{"formula": "clean (001) surface of silicon with 2×1 periodicity", "case": "reaction Si3H8(g) → SiH(SiH3)2* + H* (dissociative adsorption; SiH(SiH3)2 goes to the Ge atom and H to the Si atom) at neighbouring atoms of two dimers in one row (bare Si and bare Ge), 2.36 nm² surface cell", "xc": "RPBE//r2SCAN+rVV10", "remark": "not checked against measurements", "adsorption energy before reaction (negative if bound) [eV]": 0.21}
{"formula": "a-InGaZnO (In:Ga:Zn = 1:1:2)", "case": "Ga atom (bonded to 4 O at 1.83 to 1.89 Å) (the lower in coupling of 2 such), defect-free, melt-quenched sample 4", "xc": "r²SCAN", "remark": "such values missed their lab check; a learned potential made the glass", "gallium-71 quadrupolar coupling C_Q [MHz]": -13.3, "quadrupolar asymmetry parameter ηQ": 0.69}
{"formula": "a-InZnO (In:Zn = 1:1)", "case": "In atom (with a share of the trapped electrons; neighbours O at 2.09, 2.12 and 2.34 Å; nearest metal Zn at 2.95 Å; 3.65 Å from the defect) at interstitial H (charge -1; as a hydroxyl; nearest metals Zn at 2.7 Å, In at 2.7 Å, In at 2.8 Å, Zn at 2.8 Å and In at 3.0 Å)", "xc": "HSE06 ΔSCF on r2SCAN geometries", "remark": "not checked against measurements; a learned potential made the glass; it may ionize in a larger cell; metals trap two of the electrons, and in HSE06 such forms are almost never as stable as charge +1; includes a lasting rearrangement of the glass; without the cell's charged background, about 0.2 eV higher per unit of positive charge", "ΔBE(In 3d) relative to the In mean in the defect-free film [eV]": -0.14}
{"formula": "pair of neutral Na and Ni atoms in vacuum", "case": "lowest-energy state found, separate α and β spatial orbitals", "xc": "scalar-relativistic r2SCAN", "number of excess majority-spin electrons at a distance of 1.6 Å": 1, "number of excess majority-spin electrons at a distance of 1.8 Å": 1, "number of excess majority-spin electrons at a distance of 2 Å": 1, "number of excess majority-spin electrons at a distance of 2.2 Å": 1}
{"formula": "the gas-phase dissociative electron attachment e⁻ + WCp → W⁻ + Cp", "xc": "ωB97M-V//ωB97X-D3(BJ)", "remark": "not checked against measurements; a ground state's spin is unsure; a structure keeps a stray imaginary mode", "Eth (thermochemical, 0 K) [eV]": 2.32}
{"formula": "gas-phase dissociative ionization e⁻ + In(vinyl)2 → In(vinyl)⁺ + C2H3 + 2 e⁻", "xc": "r2SCAN-D4//ωB97X-D3(BJ)", "remark": "not checked against measurements", "Eth (thermochemical, 0 K) [eV]": 8.71}
{"formula": "alpha-quartz SiO2", "sg": "P3221", "case": "As incorporated on the Si sublattice paired with B incorporated on the Si sublattice (As_Si–B_Si), charge -1, spin 1/2, about C1 symmetry, nucleus: O with 1 Si at 1.60 Å and 1 As at 1.89 Å, 1.89 Å from the atom with the most spin", "xc": "DD-PBE0 on HSE06 geometries", "remark": "this charge is never the stable one", "¹⁷O isotropic hyperfine coupling constant [MHz]": -166, "b(¹⁷O) in A∥ = a + 2b [MHz]": -37.4, "¹⁷O quadrupole coupling constant [MHz]": -6.00, "net unpaired spin inside the atomic Voronoi polyhedron [electrons]": 0.221}
{"formula": "amorphous InGaZnO4 generated with a cooling rate of 3 K/ps", "case": "O atom (bonded to 1 In, 1 Ga and 1 Zn; 3.30 Å from the defect) at an O vacancy holding one H (charge -1; as H on metal; the missing O was bonded to 2 In, 1 Ga and 1 Zn; nearest metals In at 1.3 Å, In at 2.1 Å, Ga at 2.3 Å, Zn at 2.7 Å and Ga at 3.4 Å)", "xc": "LAK on r2SCAN geometries", "remark": "such values missed their lab check; a learned potential made the glass; metals trap two of the electrons, and in HSE06 such forms are almost never as stable as charge +1", "C_Q(¹⁷O) [MHz]": 4.11}
{"formula": "gaseous BH2(AsH3)", "case": "name: (arsine)dihydridoboron", "xc": "r2SCAN-D4//ωB97X-D3(BJ)", "remark": "not checked against measurements", "vertical electron detachment energy of the rearranged anion [eV]": 3.15}
{"formula": "zinc cluster (n = 4) on a bare monoclinic-phase HfO2(-111) substrate", "case": "most stable cluster geometry obtained, surface reaction not included", "xc": "HSE06+D3(BJ)//r2SCAN+rVV10", "remark": "the same calculation in r2SCAN+rVV10 missed its lab check", "binding energy per atom relative to isolated adatoms (positive = bound) [eV]": 0.20, "binding energy per atom relative to free atoms (positive = bound) [eV]": 0.66, "dissociation energy into adsorbed 2-atom and 2-atom clusters [eV]": 0.68}
{"formula": "Al2O3 on (0001) 4H-SiC", "case": "mean line of the regular O atoms inside the amorphous Al2O3 in a stack", "xc": "HSE06 ΔSCF", "remark": "one small model of the interface", "O 1s binding energy relative to the 4H-SiC valence band maximum, calibrated to one measured line [eV]": 530.47}
{"formula": "cubic NiAl", "sg": "Pm-3m", "case": "native Al interstitial (Al_i), Al-Al split interstitial at an Al site, axis close to ⟨01-1⟩", "xc": "r²SCAN", "relaxation volume V_rel calculated with a supercell of 108 lattice sites [Å³]": 25.2}
{"formula": "a-Ta2O5 slab with 4.7 surface OH per nm²", "case": "reaction O-H* + Mo(NMe2)4 → O-Mo(NMe2)3* + HNMe2 (with further changes of bonds; Mo(NMe2)4 = tetrakis(dimethylamido)molybdenum), A = 1.27 nm², P = 10 Pa", "xc": "transition-state theory on rev-vdW-DF2//r2SCAN+rVV10", "remark": "this method missed its lab check on sticking probabilities; a spin crossing wasn't calculated; one patch of a glass that a learned potential made; other bonds change too; the path was followed in a higher electronic state; the slab has a lower form; with estimated vibrations", "decadic logarithm of the reverse reaction rate constant, k in s⁻¹, at 250 °C": -10.4}
{"formula": "clean (110) surface of RuAl", "case": "surface Ru atom (bonded to 6 Al and 4 Ru, and to C and Al of the adsorbate; 0.2 Å above the adsorbate-free surface's top heavy atom) beside intact adsorbed AlEt3, surface concentration Γ = 1.00 nm⁻²", "xc": "r2SCAN+rVV10", "shortest Ru–Al bond length [Å]": 2.57, "length of the longest ruthenium–aluminum bond [Å]": 2.70, "minimum bond distance r_min(Ru–Ru) [Å]": 2.90, "length of the longest ruthenium–ruthenium bond [Å]": 3.09, "Ru–C bond length to the adsorbate [Å]": 2.32, "Ru–Al bond length to the adsorbate [Å]": 2.50}
{"formula": "3C-SiC (space group F-43m) doped with 1.5×10²¹ cm⁻³ As occupying 3.12% of the C sites", "case": "without spin-orbit coupling, periodic arrangement of neutral dopant atoms, undoped bulk r2SCAN cell dimensions", "xc": "TASK on r2SCAN geometries", "remark": "not checked against measurements", "doped-to-undoped band velocity ratio at the Fermi surface, corrected for supercell band folding": 1.01, "retained spectral weight (unfolded band, Fermi surface) [%]": 85, "As character of the band at the Fermi surface [%]": 3.0, "pre-doping band weight on the replaced atom at EF [%]": 0.9}
{"formula": "rutile SnO2", "sg": "P42/mnm", "case": "N on O's site, charge 0, spin 1/2, about C2v symmetry, nucleus: O with 3 Sn at 2.04 to 2.08 Å, 2.66 Å from the atom with the most spin", "xc": "r2SCAN on HSE06 geometries", "¹⁷O quadrupole coupling constant [MHz]": 5.97, "net unpaired spin inside the atomic Voronoi polyhedron [electrons]": 0.001}